{"compound": "hydroxylated α-cristobalite SiO2(101) (single silanols, 4.9 OH/nm²)", "system": "band of the O-H stretch of weakly hydrogen-bonded OH bonded to Si (the lower in wavenumber of 2 such; 4 modes per cell), computational cell 1.6 nm² in area", "method": "r2SCAN+rVV10", "remark": "such values missed their lab check in r2SCAN+rVV10", "intensity-weighted band center in the harmonic approximation [cm⁻¹]": 3692, "harmonic frequency ω of the deuterated analog (D for H) [cm⁻¹]": 2690}